First-principles data

Formula; Case; Method; Average length of the bonds undergoing the stretching vibration [angstrom]
alpha-cristobalite SiO2 (101) surface carrying 4.9 × 10¹⁴ single silanols/cm²; band of the O-H stretch of OH bonded to Zn (one mode per cell) at the reacting site before the step Zn-O-H* + HfCl4 → Zn-O-HfCl3* + HCl (earlier: ZnMe2 binds at O-H and loses Me as CH4, then H2O replaces the grafted group's Me with OH, releasing CH4), cell covering 1.6 square nanometres; rev-vdW-DF2; 0.971